Calculated properties

formula, space group, system, functional, remark, result
orthorhombic SiGe, No. 51, 2 + 2 superlattice, DFT (PBE), -, isotropic shear modulus μ (Hill approximation) 54.71 GPa; Young's modulus E in the Hill approximation 132.0 GPa
rhombohedral SnHfSrBaO₆, No. 166, 2 + 2 superlattice, DFT (r2SCAN), -, mean atomic volume 14.0 Å^3/atom
siderite (ferrous carbonate), -, -, WC, -, net spin moment 0.80 μ_B/atom
trigonal NbHfCN, No. 156, -, DFT (PBE), -, density of states within about 0.4 eV of the Fermi energy 0.190 states/eV per atom
orthorhombic titanium orthosilicate (TiSiO₄), No. 65, -, AM05, -, orientationally averaged effective hole mass (harmonic average) 1.829 m_0
MoWB4, P-3m1, 4 + 4 superlattice, DFT (PBEsol), -, volumetric mass density 9.867 g cm⁻³; mean nearest-neighbour (NN) spacing 1.933 angstrom; cell parameter a 3.003 angstrom; unit-cell parameter c 27.84 angstrom; average bond length from W to its 10 closest atoms 2.337 angstrom; average bond length from Mo to its 10 closest atoms 2.330 angstrom
Sn2Ge2SSe3, Pm, 4 + 4 superlattice, DFT-LDA, -, average electron effective mass 0.23 m_0
indium(II) sulfide (InS), -, "2D sheet, two layers, turned 180°, S over S", PBE+D3, -, electron affinity χ 4.67 eV
SnSe2, -, "sheet, two layers, parallel, Se over Se", PET-MAD-S 1.6+D3(BJ) (machine-learned potential), -, interlayer binding energy Eb of the two sheets 0.171 J m-2
orthorhombic Al₂Ni₂Cu₃Ag, No. 25, -, SevenNet-l3i5 (machine-learned potential), -, mean atomic volume 12.8 Å^3/atom
molybdenum(IV) telluride (MoTe₂), -, "2D sheet, two layers, parallel, Te over Te", HSE06@PBE, -, electron affinity χ 3.46 eV
orthorhombic AlGaIn₂As₂P₂, No. 25, 3 + 3 superlattice, DFT-LDA, -, average bond length from P to its 4 closest atoms 2.452 angstrom
PbI2, -, "sheet, two layers, parallel, I over I", HSE03, -, ionization energy 6.63 eV
tetragonal CdSnCs₂I₆, No. 83, -, AM05, -, orientationally averaged effective hole mass (harmonic average) 0.311 m_0
orthorhombic SnSi₂CGe₂, No. 44, -, DFT (PBEsol), -, density of states within about 0.4 eV of the Fermi energy 0.208 states/eV per atom
orthorhombic NiPtGe₂, No. 31, -, DFT (r2SCAN), doubtful: it includes the strain energy of another functional's geometry, formation enthalpy -0.34 eV per atom
triclinic BiGaSb₂Se₆, No. 1, 1 + 1 superlattice, GLLB-SC, -, orientationally averaged effective hole mass (harmonic average) 1.079 m_0
titanium(IV) selenide (TiSe₂), -, "2D sheet, two layers, parallel, Se over Ti", DFT (PBE), -, density of states within about 0.2 eV of the Fermi energy 0.289 states/eV per atom
Co2NiPdGeSi3, Pm, 1 + 1 superlattice, DFT-LDA, -, mean atomic volume 12.3 Å^3/atom
TiSSe, -, "2D sheet, two layers, parallel, Se over Ti", PBE+D3(BJ), doubtful, work function Φ 5.51 eV
GaTlSeTe, -, "2D sheet, two layers, turned 180°, Te over Ga", DFT-LDA, doubtful, work function Φ 4.69 eV
lead(II) selenide (PbSe), -, "2D sheet, two layers, parallel, Pb over a hollow", WC, -, calculated band gap 0.15 eV
rhombohedral WTeO₆, No. 148, 1 + 1 superlattice, DFT (r2SCAN), doubtful: it includes the strain energy of another functional's geometry, formation enthalpy -1.60 eV per atom
orthorhombic GaSrSi, No. 51, 1 + 1 superlattice, DFT (r2SCAN), -, mean atomic volume 23.7 Å^3/atom
GeBi₂SeTe₃, -, 2D sheet, r2SCAN+rVV10, doubtful, ionization energy 4.92 eV
orthorhombic AlMgIr₂Y₂, No. 51, 1 + 1 superlattice, SevenNet-0 (machine-learned potential), -, mean atomic volume 19.5 Å^3/atom
InGaS2, -, "sheet, two layers, turned 180°, S over S", BLYP+D3, doubtful, electron affinity χ 4.37 eV
In2Al2SbAs2P, Pmm2, 1 + 1 superlattice, DFT (PBE), -, formation enthalpy -0.28 eV per atom
La2MnCoSiGe, Pm, 2 + 2 superlattice, BLYP, doubtful: it includes the strain energy of another functional's geometry, formation enthalpy -0.39 eV per atom
trigonal VNbZr₂Hf₂N₆, No. 156, 2 + 2 superlattice, DFT (PBE), -, mean atomic volume 11.2 Å^3/atom
Sb2Se2Te, -, "sheet, two layers, turned 180°, Se over Sb", PBE+D3(BJ), doubtful, electron affinity χ 4.18 eV
YGaSc4N6, P2/c, 2 + 2 superlattice, DFT (PBE), -, orientationally averaged effective hole mass (harmonic average) 0.470 m_0